| compound | space group | system | theory | remark | result |
|---|---|---|---|---|---|
| IrMoV₂Zr₂ | Cmcm | - | PET-OMAD-S (machine-learned potential) | - | E_form -0.4 eV atom⁻¹ |
| SnMgSi₂O₆ | R3 | sheet, 1 layer thick | r²SCAN-L | doubtful: it includes the strain energy of another functional's geometry | E_form -2.4 eV atom⁻¹ |
| Ga₂Ir | P6̄2m | (101̄0)-oriented surface, 12.3-Å-thick slab | hybrid DFT (HSE06) | doubtful: it includes the strain energy of another functional's geometry | surface energy σ 1.5 J/m² |
| CuNi₂ | C2/c | (010)-oriented surface, 8.6-Å-thick slab | DFT (r2SCAN) | doubtful | surface energy σ 2.0 J/m² |
| Cu₂Hf | P6/mmm | (112̄0)-oriented surface, 8.4-Å-thick slab | vdW-DF3-opt2 | - | work function Φ 4.5 eV |
| rhombohedral BiBaO₃ | - | lithium on the bismuth site (site 1 of 2), 1 of 6 replaced | DFT (PBEsol) | - | DOS within ~0.4 eV of E_F 0.075 states/eV per atom |
| NiV₂Si₂ | C2/m | copper on the nickel site, 1 of 6 replaced | DFT (LDA) | doubtful: it includes the strain energy of another functional's geometry | energy of substitution 1.0 eV |
| Co₂La₃Si₂N₃ | I4/mmm | (100)-oriented surface, 3.8-Å-thick slab | DFT (PBEsol) | doubtful | DOS within ~0.2 eV of E_F 0.529 states/eV per atom |
| Al₃Sb₂As | Cmcm | - | DFT (LDA) | - | DOS within ~0.4 eV of E_F 0.334 states/eV per atom |
| Si₂CSn | Fmm2 | (100)-oriented surface, 5.5-Å-thick slab | r²SCAN+SOC | - | conduction band minimum below the vacuum level 4.6 eV |
| LiBiF4 | I41/a | (001) surface, 11.2 Å film | DFT (PBEsol) | - | ionization potential 7.8 eV |
| GaAl3BAs5 | Imm2 | - | DFT (PBEsol) | doubtful | low-frequency dielectric constant 13 |